Calculated properties

Ti₃Zn₃C(111) surface (space group Fd-3m)
functional: r2SCAN meta-GGA
surface energy: 1.98 J/m²

NiZnSb₂(10-10) surface (space group P-3m1), NM calculation
functional: r2SCAN meta-GGA
surface energy: 0.56 J/m²